Calculated properties

Crystal	Space group	System	Theory	Result
NaHoO₂	R3̄m, rhombohedral	-	HSE06 hybrid DFT	largest atomic spin magnetic moment 3.946 μB
NbW2Mo3Co7	R3m	-1.2% biaxial strain in the (0001) plane	GGA-PBEsol	V/N 12.3 Å³ per atom